LDA predicts that a 2D form of ScTeCl (remark: doubtful) has an electron affinity of 4.84 eV.

PET-OMat-S (machine-learned potential) predicts that monoclinic Co6IrCu2Ru6 (space group Cm) (+1.6% strain applied along the [001] axis) (remark: not the ground state) has an energy relative to the unstrained cell of 3.189 meV/atom and a uniaxial stress, positive in tension of 5.034 GPa.

PBEsol gives cubic NbBaS3 (space group Pm-3m) ((001) plane strained biaxially by +1.5%) a density of states within about 0.2 eV of the Fermi level of 0.287 states/eV per atom, an energy relative to the unstrained cell of 5.297 meV/atom and a mean in-plane stress, positive in tension of 2.597 GPa.

PBEsol predicts that CuInSn (space group Fmm2) has a volume of 20.8 Å³/atom.

r²SCAN predicts that monoclinic AlGa2In3P6 (space group Pm) (P = 6 GPa) has a hole mass (harmonic mean over directions) of 0.362 m_e.

HSE06 gives rhombohedral Ga3Zn3Cd2 (space group R32) a volume of 18.6 Å³/atom.

vdW-DF predicts that rhombohedral As2S2Se (space group R3m) (in the Sb2S2Se lattice) has a mean electron effective mass of 0.18 m_e.

PBEsol predicts that 2H-YCuO2 (space group P63/mmc) (-1.5% biaxial strain in the (0001) plane) has a median energy of the optical transitions of 6.166 eV, an energy relative to the unstrained cell of 4.517 meV/atom and a mean in-plane stress, positive in tension of -3.057 GPa.

PBEsol gives tetragonal SnSr2O4 (space group P42/ncm) ((001) plane strained biaxially by +2.4%) a volume of 15.3 Å³/atom.

rev-vdW-DF2 predicts that orthorhombic WTa3 (space group Immm) has a density of states within about 0.2 eV of the Fermi level of 0.945 states/eV per atom and a mean Fermi velocity of 5.057 10⁵ m/s.

HSE06 gives Fe5Co6Ga (space group Cmmm) (+0.75% shear strain between [001] and [010]) a density of states within about 0.4 eV of the Fermi level of 0.135 states/eV per atom, a spin polarisation near the Fermi level of 80.05 % and a largest spin moment on one atom of 3.246 μB.

LDA gives Li5HF4 (space group R-3m) a mean electron effective mass of 0.74 m_e.

SCAN+rVV10 predicts that rhombohedral Zr4Te3SeH4I4 (space group R3m) has a hole mass (harmonic mean over directions) of 0.664 m_e.

PET-OMat-S (machine-learned potential) predicts that rhombohedral Ru4Ti3Mg (space group R-3m) ((0001) plane strained biaxially by +2%) has a volume of 15.0 Å³/atom.

PBEsol+DMFT predicts that rhombohedral MnBO3 (space group R-3c) has a largest lasting moment of a d shell in the paramagnet of 3.898 μB and a largest instantaneous moment of a d shell of 3.973 μB.

PBEsol predicts that hexagonal AuYSi (space group P63/mmc) (in the YCuSi lattice) has a bulk modulus of 169 GPa.

HSE06 predicts that rhombohedral MoAl6O12 (space group R-3) has a volume of 9.0 Å³/atom.

MACE-MPA-0 (machine-learned potential) predicts that Y3RhZn2 (space group P4/mmm) has an elastic constant C44 of 33.31 GPa, a Poisson's ratio (Hill average) of 0.297, a longitudinal speed of sound in a polycrystal of 4.221 km/s, a transverse speed of sound in a polycrystal of 2.270 km/s and an elastic Debye temperature of 269.5 K.

N12 gives monoclinic MnGaLi2Se4 (space group P2/m) (AFM, alternating (010) planes) a net magnetic moment of 0.00 μB/atom.

PET-OMat-S+D3(BJ) (machine-learned potential) gives KHBr2 (space group R-3m) a volume of 35.9 Å³/atom.

r²SCAN predicts that rhombohedral HgCd7S7Se (space group R3m) has a lattice constant a of 4.186 Å, a lattice constant c of 82.09 Å, a density of 5.162 g/cm³, a mean distance to the nearest neighbour of 2.556 Å, a shortest distance from Se to its first shell of neighbours of 2.641 Å and a longest distance from Se to its first shell of neighbours of 2.655 Å.

MS1 gives triclinic AlGa2B2As5 (space group P1) (remark: doubtful: it includes the strain energy of another functional's geometry) a formation energy of -0.17 eV/atom.

MACE-MPA-0 (machine-learned potential) gives trigonal MgP2O6 (space group P-31m) (in the MgAs2O6 lattice) an elastic constant C44 of 38.61 GPa, a Poisson's ratio (Hill average) of 0.167, a longitudinal speed of sound in a polycrystal of 6.766 km/s, a transverse speed of sound in a polycrystal of 4.279 km/s and an elastic Debye temperature of 639.6 K.

PBEsol gives orthorhombic Cd4CuMnSc2 (space group Amm2) a volume of 18.7 Å³/atom.